{"formula": "Bi₂Pb₂S₅", "sg": "Pnma", "xc": "r²SCAN+rVV10", "mass density [g/cm^3]": 7.08, "energy above the convex hull of competing phases [meV per atom]": 23, "cohesive energy per atom [eV/atom]": 3.49, "lab value": "density = 6.76 g/cm³ (cosalite)"}
{"formula": "AuPb₇Sn₈Te₁₆", "sg": "Cm", "case": "without spin polarization", "xc": "HSEsol", "mass density [g/cm^3]": 7.48}
{"formula": "Ba₂O₁₆Zr₇", "sg": "R3̄", "xc": "r²SCAN", "mass density [g/cm^3]": 5.89, "energy above the convex hull of competing phases [meV per atom]": 34, "cohesive energy per atom [eV/atom]": 7.22}
{"formula": "Fe₉Ga₇O₂₄", "sg": "P1", "xc": "r²SCAN+U", "mass density [g/cm^3]": 5.43, "energy above the convex hull of competing phases [meV per atom]": 18}
{"formula": "β-silver metavanadate", "sg": "Cm", "xc": "r²SCAN", "mass density [g/cm^3]": 5.51, "energy above the convex hull of competing phases [meV per atom]": -11, "cohesive energy per atom [eV/atom]": 5.07, "lab value": "AgVO3 (orthorhombic): density = 5.2 g/cm³"}
{"formula": "Al₂W", "sg": "P6₄22", "xc": "r²SCAN", "mass density [g/cm^3]": 8.67, "energy above the convex hull of competing phases [meV per atom]": 162, "cohesive energy per atom [eV/atom]": 5.07, "Fermi-level density of states [per eV per atom]": 0.73}
{"formula": "Bi24OsTe23Se24", "sg": "Cm", "xc": "r²SCAN+rVV10", "mass density [g/cm^3]": 7.27, "energy above the convex hull of competing phases [meV per atom]": 107, "cohesive energy per atom [eV/atom]": 2.89, "Fermi-level density of states [per eV per atom]": 0.17}
{"formula": "Ga₂NbZn", "sg": "P4/mmm", "xc": "r²SCAN+rVV10", "mass density [g/cm^3]": 8.15, "cohesive energy per atom [eV/atom]": 3.88, "Fermi-level density of states [per eV per atom]": 0.41}
{"formula": "BaBiLuO₆Sr", "sg": "P2₁", "xc": "r²SCAN", "mass density [g/cm^3]": 7.79, "energy above the convex hull of competing phases [meV per atom]": 12, "cohesive energy per atom [eV/atom]": 5.41}
{"formula": "N₄Sc₃Ta", "sg": "R3̄m", "xc": "r²SCAN", "mass density [g/cm^3]": 6.97, "energy above the convex hull of competing phases [meV per atom]": 69, "cohesive energy per atom [eV/atom]": 6.86, "Fermi-level density of states [per eV per atom]": 0.20}
{"formula": "BOYS", "sg": "R3̄", "xc": "r²SCAN", "mass density [g/cm^3]": 4.23, "energy above the convex hull of competing phases [meV per atom]": 7, "cohesive energy per atom [eV/atom]": 6.53}
{"formula": "SrNi2P4", "sg": "Fddd", "xc": "r²SCAN", "mass density [g/cm^3]": 4.68, "energy above the convex hull of competing phases [meV per atom]": -27, "cohesive energy per atom [eV/atom]": 4.25, "Fermi-level density of states [per eV per atom]": 0.34}